DFT results

According to PBE+D3(BJ), a sheet of TaS2 (two layers, parallel, S over Ta) has a vacuum work function of 5.9 eV. According to r2SCAN+D3(BJ), a 2D form of SnTe2 has a vacuum work function of 5.2 eV. According to DFT-PBEsol, a 2D form of C (bilayer, parallel stacking, C above a hollow site) (remark: doubtful) has a vacuum work function of 4.3 eV.